Calculated properties

Q: What does r2SCAN+rVV10 give for one Pb atom on a substrate-free 1H-MoTe$_2$ single layer with an isolated Te vacancy in the upper atomic plane of Te (at the first-order saddle point of the penetration path)?
A: The vertical displacement from the sheet midplane, upward positive is -1.84 angstrom, the Q$_B$(Pb) is 0.23 e, the site-projected moment of Pb (Hirshfeld scheme) is 0.00 μ_B, the net magnetic moment (spin) is 0.0 μ_B, the minimum Pb–Te separation is 2.66 angstrom and the minimum Pb–Mo separation is 2.91 angstrom.

Task: estimate the HSE06 ΔSCF on r2SCAN+rVV10 geometries result for a surface Hf atom (bonded to 6 O, and to O of the adsorbate; 4.0 Å below the adsorbate-free surface's top heavy atom) beside intact adsorbed acetylacetone (enol) on amorphous HfO2 with 6.7 F per nm² (coverage 0.84 per nm²) (remark: its lab check passed, but had no case like this; one small patch, and a learned potential made the glass; the surface is metastable, as it has a lower form; less sure for a transition metal in a compound).
Answer: Hf 4f7/2 binding energy shift relative to the substrate peak 0.04 eV

Task: estimate the r²SCAN result for Ir replacing Mg (Ir$_{\mathrm{Mg}}$) in rutile magnesium fluoride (space group P4$_2$/mnm).
Answer: net atomic charge of Ir from Bader analysis, defect charge state +2 2.20 e, net atomic charge of Ir from Bader analysis, defect charge state +1 1.77 e, net atomic charge of Ir from Bader analysis, defect charge state 0 1.27 e, net atomic charge of Ir from Bader analysis, defect charge state -1 0.70 e, net atomic charge of Ir from Bader analysis, defect charge state -2 -0.07 e and net atomic charge of Ir from Bader analysis, defect charge state -3 -0.75 e

Q: What does r2SCAN on HSE06 geometries give for B replacing Si paired with Ti replacing Hf (B$_{\mathrm{Si}}$–Ti$_{\mathrm{Hf}}$) in zircon-type hafnium silicate (charge 0, spin 1/2, about Cs symmetry, nucleus: Si with 4 O at 1.61 to 1.63 Å, 3.87 Å from the atom with the most spin) (remark: a lower, rearranged state exists; the isotropic part lacks core polarization)?
A: The isotropic HFCC of ²⁹Si is 1.59 MHz and the ²⁹Si anisotropic hyperfine parameter b (with A∥ = a + 2b) is -0.23 MHz.

Task: estimate the r2SCAN ΔSCF on r2SCAN+rVV10 geometries result for a surface O atom (bonded to 4 Mg, and to Si of the adsorbate; 0.3 Å above the adsorbate-free surface's top heavy atom) beside intact adsorbed SiH2I2 on clean MgO(100) slab (0.71 nm⁻² coverage) (remark: its lab check passed, but had no case like this).
Answer: O 1s BE (vs. E$_{vac}$ of the adsorbate-free surface, one-point calibration to experiment) 535.68 eV, O 1s binding energy shift relative to the substrate peak 1.81 eV, initial-state O 1s chemical shift referenced to the substrate signal 2.00 eV and final-state contribution to the O 1s core-level shift relative to the substrate peak -0.19 eV

Task: estimate the ωB97M-V//ωB97X-D3(BJ) result for the gas-phase ion-pair formation e⁻ + MnCp(CO)(NH3) → MnCp(CO)⁻ + NH3⁺ + e⁻ (remark: not checked against measurements; a ground state's spin is unsure; spin-contaminated).
Answer: thermodynamic threshold (T = 0 K) 10.15 eV

Task: estimate the PBEsol on r2SCAN geometries result for K replacing W (K$_{\mathrm{W}}$) in tungsten carbide (space group P-6m2) (remark: not checked against measurements; may not be converged with the cell's size).
Answer: K impurity formation energy, referenced to bulk K and bulk W 11.03 eV

Q: What does binary-encounter-Bethe (BEB) theory on Hartree-Fock orbitals with an ωB97M-V threshold give for gaseous LaCp2(SH) (name: bis(cyclopentadienyl)(sulfanyl)lanthanum) (remark: not checked against measurements)?
A: The maximum total ionisation cross section by electron impact is 30.8 Å² and the E(σ$_{max}$) for electron-impact ionization is 70 eV.

Q: What does rev-vdW-DF2//r2SCAN+rVV10 give for the reaction N(surface) + 3 HBr(g) → 3 Br(surface) + NH3(g) on initially bare GaN(10-10) with 2.0 N per nm² removed and 3 Br put in place of each (lateral cell area of 0.99 nm²) (remark: not checked against measurements)?
A: The avg. reaction energy, zero to current coverage is -4.12 eV and the avg. reaction energy, initial coverage 1.0 nm⁻², final coverage as stated is -3.97 eV.

Q: What does transition-state theory on PBE0-D3(BJ) on r2SCAN+rVV10 geometries give for one N2 molecule in a-TiO$_2$ (remark: not checked against measurements; a learned potential made the glass; uncertain by an order of magnitude or more; a real film may be far more permeable; in some cells the gas only turns or shifts at the saddle, or the barrier is only a lower bound for its path, or a lower path may be missing, or one of the path's saddles is unconfirmed, so the barrier may be too low)?
A: The log10 of the permeability coefficient in mol/(m·s·Pa) at infinite dilution and 25 °C, median over 5 simulation cells is -84.4, the log10 of the permeability coefficient in mol/(m·s·Pa) at infinite dilution and 200 °C, median over 5 simulation cells is -59.0 and the log10 of the permeability coefficient in mol/(m·s·Pa) at infinite dilution and 400 °C, median over 5 simulation cells is -46.1.

Q: What does harmonic transition-state theory on optB88-vdW//rev-vdW-DF2 give for the reaction HfCp2Cl2* + SiI3* → HfCp2Cl* + SiClI3* on Si-terminated HfSi(210) (axes b < c < a) (remark: the same calculation in rev-vdW-DF2 missed its lab check on barriers; an adsorbate has partly split; only an estimate, as no saddle converged)?
A: The log10 k$_{fwd}$ (s⁻¹ per site, unit coverages) at 200 °C is -4.4, the log10 k$_{fwd}$ (s⁻¹ per site, unit coverages) at 300 °C is -1.4 and the log10 k$_{fwd}$ (s⁻¹ per site, unit coverages) at 400 °C is 0.7.

Q: What does rev-vdW-DF2 give for atomic H adsorbed on Al-terminated RuAl(100) precovered with 1.9 chd per nm² (1.61 nm² cell, chd: 1,3-cyclohexadiene) (remark: the program warned about an electronic state)?
A: The Bader charge on the adsorbate (net) is -0.39 e, the Δφ on adsorption is -0.03 eV and the maximum harmonic vibrational wavenumber of the adsorbate is 1749 cm⁻¹.

Q: What does HSE06-D3(BJ)//r2SCAN+rVV10 with a ωB97M-V cluster correction give for the reaction N-H* + SiH2(NEt2)2 → N-SiH2(NEt2)* + HNEt2 (first ligand exchange) on Si(100)-(2×1) fully terminated by H–Si–Si–NH$_2$ dimers, all oriented the same way along the row (periodic cell with a 1.18 nm² cross section) (remark: r2SCAN+rVV10 missed its lab check on barriers; a higher saddle may lie on the way; crowded by its periodic images)?
A: The activation energy from the adsorbed state is 1.11 eV, the transition state energy E$_{TS}$ referenced to the non-interacting reactants is 0.36 eV and the overall barrier E$_b$ (biggest climb from any state to a downstream state, up to and including desorption) is 1.11 eV.

Task: estimate the r2SCAN+rVV10 result for the etch step (*O)3SiF + HF(g) + NH3(g) → (*O)2SiF2 + *OH + NH3(g) (HF breaking the Si-O back bond, with NH3 as the proton's relay) on OH-covered SiO$_2$ (101) surface (α-cristobalite model) with 4.9 (Si-O)3Si-OH groups per nm² (lateral cell area of 1.63 nm²) (remark: not checked against measurements; a proton is already shared or passed in the adsorbed state).
Answer: total adsorption energy of both molecules before reaction, negative if bound -1.67 eV

Task: estimate the RPBE + transition-state theory with r2SCAN vibrations result for Al6 Re1 (space group Cmcm) (Al-rich by 0.2 at.%) (remark: the same calculation in r2SCAN missed its lab check on diffusion in compounds; a lower path may exist; may not be converged with the cell's size).
Answer: diffusion activation energy Q of Re along [100] for net transport, not tracer diffusion, at 300 °C 4.01 eV, base-10 logarithm of the net-transport diffusion coefficient of rhenium along [100], as distinct from its tracer value, in cm²/s at 100 °C -56.4, base-10 logarithm of the net-transport diffusion coefficient of rhenium along [100], as distinct from its tracer value, in cm²/s at 300 °C -37.5 and base-10 logarithm of the net-transport diffusion coefficient of rhenium along [100], as distinct from its tracer value, in cm²/s at 400 °C -32.3

Task: estimate the r²SCAN result for the bound I–vacancy pair, with the vacancy on the N site, in tantalum nitride (space group P-62m) (remark: not checked against measurements; the small cell strains the interstitial, raising its energy; the small cell strains the trapped impurity, raising its energy).
Answer: common logarithm of the vacancy content per matrix atom that puts half of the I in I–vacancy complexes at 100 °C -47.9, common logarithm of the vacancy content per matrix atom that puts half of the I in I–vacancy complexes at 400 °C -26.4 and common logarithm of the vacancy content per matrix atom that puts half of the I in I–vacancy complexes at 800 °C -16.4

Q: What does RPBE//r2SCAN+rVV10 give for the reaction SiH2Cl* → SiH2* + Cl* (decomposition of an adsorbed fragment; the group's Cl moves to a surface Ge atom that is three or more bonds from its site, and its Si atom bonds to a surface Ge atom that is two bonds from its site) at the two atoms of one dimer (Ge-SiH2Cl and Ge-Cl) on otherwise clean Ge(001)-2×1 at ε∥ = −1.5% (2.48 nm² slab cell) (remark: r2SCAN+rVV10 missed its lab check on barriers; a state with two lone dangling bonds may have a lower, spin-polarized form; the reference surface relaxed to a lower form)?
A: The activation energy is 1.23 eV and the reverse activation energy is 0.55 eV.

Q: What does transition-state theory on PBEsol give for a single Al adatom at a triangular-microfacet step edge (B step) on the (0001) face of Hf (remark: the same calculation in r2SCAN+rVV10 missed its lab check on barriers)?
A: The per-path rate constant for adatom hopping on the terrace at 25 °C is 1.1e+08 s⁻¹, the per-path rate constant for adatom hopping on the terrace at 100 °C is 9.4e+08 s⁻¹, the per-path rate constant for adatom hopping on the terrace at 250 °C is 1.1e+10 s⁻¹ and the per-path rate constant for adatom hopping on the terrace at 400 °C is 4.4e+10 s⁻¹.

Task: estimate the DD-RSH-CAM result for B replacing Te (B$_{\mathrm{Te}}$) in Bi1 Sb1 Te3 (space group P2/m) (ordered-alloy host, defect on the 2n Wyckoff position with 1 Sb and 2 Bi neighbours (mean distance 3.04 Å)) (remark: this charge state isn't settled).
Answer: minimum B–Te interatomic distance in charge state -1 2.29 angstrom, Δr(B) from the lattice site, q = -1 0.37 angstrom, minimum B–Te interatomic distance in charge state -3 2.27 angstrom and Δr(B) from the lattice site, q = -3 0.49 angstrom

Task: estimate the binary-encounter-Bethe (BEB) theory on G0W0 levels//ωB97X-D3(BJ) result for gaseous W(NtBu)(NMe2) (name: (tert-butylimido)(dimethylamido)tungsten) (remark: not checked against measurements; a ground state's spin is unsure).
Answer: total ionization cross section at an incident electron energy of 8 eV 0.212 Å², total ionization cross section at an incident electron energy of 10 eV 1.38 Å², total ionization cross section at an incident electron energy of 12 eV 2.97 Å², total ionization cross section at an incident electron energy of 15 eV 6.31 Å², total ionization cross section at an incident electron energy of 20 eV 12.9 Å² and total ionization cross section at an incident electron energy of 30 eV 21.8 Å²

Q: What does CCSD(T)//ωB97X-D3(BJ) give for the gas-phase ion-pair formation e⁻ + LaEt2(OH) → LaEt2⁺ + OH⁻ + e⁻ (remark: not checked against measurements)?
A: The thermodynamic threshold (T = 0 K) is 8.26 eV.

Q: What does r²SCAN give for a pair of substitutional Al and P atoms on the Ru sublattice of ruthenium (space group P6$_3$/mmc) (periodic simulation cell of 96 sites) (remark: this method missed its lab check on indium's pairs in Cu and Ag; the interaction reaches far, so further shells and periodic images may matter)?
A: The E$_{bind}$ for the most energetically favourable geometry found (positive if bound) is 0.136 eV.

Q: What does transition-state theory on rev-vdW-DF2//r2SCAN+rVV10 give for the reaction InCH3(g) + H* → InH(CH3)* (insertion in a surface bond) at a surface N atom on H/InN(000-1) (H on 3 of every 4 surface atoms, 1.30 nm² slab cell) (remark: not checked against measurements)?
A: The log10 r (r in s⁻¹ per free site), from the gas phase at 1 Torr and 400 °C is 0.0, the log10 r (r in s⁻¹ per free site), from the gas phase at 1 Torr and 550 °C is 0.5, the log10 r (r in s⁻¹ per free site), from the gas phase at 1 Torr and 700 °C is 0.9, the log10(k/s⁻¹) from the adsorbed state at 400 °C is 2.2, the log10(k/s⁻¹) from the adsorbed state at 550 °C is 4.2 and the log10(k/s⁻¹) from the adsorbed state at 700 °C is 5.6.

Task: estimate the HSE06 on r2SCAN geometries result for a Ga atom (bonded to 4 O at 1.81 to 1.94 Å) in amorphous Ga-Zn oxide (Ga:Zn = 2:1) (defect-free, quenched sample 4) (remark: such values missed their lab check; a learned potential made the glass).
Answer: NQCC C_Q for Ga-71 24.2 MHz

Q: What does r2SCAN+rVV10 give for the ligand transfer F* + TiCl4 → Cl* + TiFCl3, which hands Cl to a top Al atom (originally bonded to 5 F) on (11-20) surface of α-AlF$_3$ (lateral cell area of 1.39 nm²) (remark: this method missed its lab check on barriers; a higher saddle may lie on the way; a lower path may exist; a more strongly bound state lies off this path)?
A: The largest cumulative energy rise from any state to a later one on the reaction and desorption pathway is 1.73 eV.

Task: estimate the transition-state theory on RPBE with PBEsol's prefactor result for an isolated Mn adatom at the A-type step (square microfacet) of Rh(111) (remark: the same calculation in r2SCAN+rVV10 missed its lab check on barriers).
Answer: per-path rate constant for adatom hopping on the terrace at 25 °C 2.6e+10 s⁻¹ and per-path rate constant for adatom hopping on the terrace at 100 °C 6.4e+10 s⁻¹

Q: What does optB86b-vdW on r2SCAN geometries give for vanadium replacing Ru in ruthenium monosilicide (space group Pm-3m) (chemical potentials bounded by the elemental phases or spontaneous vacancy formation, competing compounds not considered) (remark: not checked against measurements; the lone guest isn't fully relaxed)?
A: The heat of solution of bulk vanadium at the Ru-rich limit is 0.36 eV and the heat of solution of bulk vanadium at the Si-rich limit is -0.24 eV.

Q: What does HISS give for interstitial H near the interface of amorphous Al2O3 on ZnO(11-20) (4.2 Å into the amorphous Al2O3 from interface 2, bonded to 1 O at charge +1, bonded to 1 Al at charge -1, Fermi level at the VBM of ZnO, against H2 molecules) (remark: one site in one model; includes a wider rearrangement of the stack; not converged with the cell's size; not checked against measurements)?
A: The ΔE$_f$, charge state +1 is -4.25 eV.

Task: estimate the DD-PBE0 on HSE06 geometries result for Ga replacing Al paired with an O-site vacancy (Ga$_{\mathrm{Al}}$–V$_{\mathrm{O}}$) in theta-aluminum oxide (charge +1, spin 1/2, on the Al site with 4 O at a mean 1.77 Å and the O site with 3 Al at a mean 1.83 Å, about Cs symmetry, nucleus: Al with 5 O at 1.83 to 1.96 Å, 3.36 Å from the atom with the most spin, mean of 2 alike) (remark: this charge is never the stable one).
Answer: quadrupole coupling constant C$_Q$(²⁷Al) 8.44 MHz and N↑ − N↓ in the atom's Voronoi cell 0.076 electrons

Q: What does RPBE//rev-vdW-DF2 give for CH$_3$CNCH$_3$(ads) → CH$_3$N(ads) + CH$_3$C(ads) on NiAl(100) with Al termination (remark: not checked against measurements)?
A: The energy of reaction with all species adsorbed separately is -0.13 eV.

Task: estimate the optB88-vdW on rev-vdW-DF2 geometries result for an ordered monolayer of the phosphonic acid C10H6F17O3P (R-PO(OH)2 → RPO3H* + ½ H2, R = 1H,1H,2H,2H-perfluorodecyl) on bare Cu(110) (3.72 molecules per nm², 2 per cell) (remark: this kind of calculation missed its lab check; such changes were mostly too negative; noisy by about 0.05 eV; a thicker slab binds a little more weakly).
Answer: work function change upon coating 0.98 eV

Task: estimate the transition-state theory with Eckart tunneling on PBE0-D3(BJ)//ωB97X-D3(BJ) result for the gas-phase proton-transfer reaction W(CH$_3$)$_6$ + HI → W(CH$_3$)$_5$I + CH$_4$ (remark: the same calculation in ωB97M-V missed its lab check on rates).
Answer: decadic logarithm of the reaction rate constant in cm³ per molecule per second at 100 °C in the high-pressure limit -19.6, decadic logarithm of the reaction rate constant in cm³ per molecule per second at 200 °C in the high-pressure limit -18.5, decadic logarithm of the reaction rate constant in cm³ per molecule per second at 300 °C in the high-pressure limit -17.7 and decadic logarithm of the reaction rate constant in cm³ per molecule per second at 400 °C in the high-pressure limit -17.2